DFT results

formula	system	functional	remark	work function after adsorption [eV]
clean NiSi(010) (Pnma setting, b the shortest axis)	reacted WF6 (split into F5W (on Si) and F (on Si)), surface coverage 0.89 nm⁻²	r2SCAN on r2SCAN+rVV10 geometries	the thin slab distorts; the surface is metastable, as it has a lower form; other products may be lower	5.46
bare W(110)	intact adsorbed CO2, coverage 0.88 per nm²	r2SCAN on r2SCAN+rVV10 geometries	at best metastable, as a reacted form is lower	5.12
(111) surface of iridium with 25% of its fcc hollows occupied by oxygen in a 2×2 superstructure	reacted pyridine (split into C5H4N (on Ir and O) and H (on Ir)), surface coverage 0.98 nm⁻²	r2SCAN on r2SCAN+rVV10 geometries	other products may be lower	4.66
(0001) surface of ruthenium with every fcc hollow occupied by one hydrogen atom	intact adsorbed Hf(NMe2)4, surface coverage 0.99 nm⁻²	r2SCAN on r2SCAN+rVV10 geometries	partly dissociated, with a bond stretched by over 18%; a bond of the surface opens	3.69
bare Mo(110)	adsorbed product of the step AlMe* → Al* + Me* (earlier: AlMe3 monomer dissociates at its bond to Me, then the fragment gives Me to the face), coverage 0.89 per nm²	r2SCAN on r2SCAN+rVV10 geometries	the product may have lower forms	3.87
bare TiN (100) substrate	intact adsorbed SiMe3(NMe2), surface coverage 0.86 nm⁻²	r2SCAN on r2SCAN+rVV10 geometries	-	2.05
bare C54-TiSi2(001)	intact adsorbed O2, coverage 0.64 per nm²	r2SCAN on r2SCAN+rVV10 geometries	the thin slab distorts; the surface is metastable, as it has a lower form; at best metastable, as a reacted form is lower	4.05
bare RuAl(110)	reacted Cr(CO)6 (split into C5CrO5 (on Al and Ru) and CO (on Al and Ru)), coverage 1.00 per nm²	r2SCAN on r2SCAN+rVV10 geometries	other products may be lower	5.72
clean Ta(110) surface	reacted HCl (split into Cl (on Ta) and H (on Ta)), surface coverage 0.81 nm⁻²	r2SCAN on r2SCAN+rVV10 geometries	other products may be lower	4.74
bare CoSi2(111), ending in a Si-Co-Si trilayer	intact adsorbed EtCOOH, coverage 0.91 per nm²	r2SCAN on r2SCAN+rVV10 geometries	at best metastable, as a reacted form is lower	4.00
clean Co(0001) surface	intact adsorbed EtSH, surface coverage 1.19 nm⁻²	r2SCAN on r2SCAN+rVV10 geometries	at best metastable, as a reacted form is lower	3.66
bare NiAl(110)	intact adsorbed N2O, coverage 1.08 per nm²	r2SCAN on r2SCAN+rVV10 geometries	at best metastable, as a reacted form is lower	5.21
clean Rh(111) surface	reacted B2H6 (split into B2H5 (on Rh) and H (on Rh)), surface coverage 1.01 nm⁻²	r2SCAN on r2SCAN+rVV10 geometries	other products may be lower	4.95
clean Cu(111) surface	intact adsorbed BCl2, surface coverage 1.14 nm⁻²	r2SCAN on r2SCAN+rVV10 geometries	-	4.91
clean Al(111) surface	intact adsorbed PH3, surface coverage 0.91 nm⁻²	r2SCAN on r2SCAN+rVV10 geometries	-	3.51